First-principles data

* a-InGaZnO4 (cooling rate 3 K/ps), O atom (bonded to 1 In and 3 Zn; 3.58 Å from the defect) at an O vacancy holding two H (charge +2; as one H on metal and a hydroxyl; the missing O was bonded to 1 In, 1 Ga and 2 Zn; nearest metals Ga at 1.9 Å, Zn at 2.1 Å, Zn at 2.5 Å, In at 2.6 Å and Ga at 3.5 Å): HSE06 on r2SCAN geometries (remark: such values missed their lab check; a learned potential made the glass; includes a lasting rearrangement of the glass) quadrupole coupling C_Q of ¹⁷O -1.13 MHz
* amorphous In-Ga-Zn oxide (In:Ga:Zn = 10:1:1), O atom (bonded to 2 In and 1 Ga at 1.87 to 2.19 Å), defect-free, quenched sample 3: r²SCAN (remark: such values missed their lab check; a learned potential made the glass) quadrupole coupling C_Q of ¹⁷O 3.07 MHz, field-gradient asymmetry η 0.57
* In-Ga-Zn oxide (amorphous, 4:2:3 metal atomic ratio), O atom (bonded to 4 Zn; 3.35 Å from the defect) at an O vacancy holding one H (charge +1; as H on metal; the missing O was bonded to 1 In, 1 Ga and 2 Zn; nearest metals Zn at 1.9 Å, Zn at 2.0 Å, Ga at 2.9 Å, Ga at 3.0 Å and In at 3.7 Å): r²SCAN (remark: such values missed their lab check; a learned potential made the glass; includes a lasting rearrangement of the glass) quadrupole coupling C_Q of ¹⁷O -1.43 MHz, field-gradient asymmetry η 0.43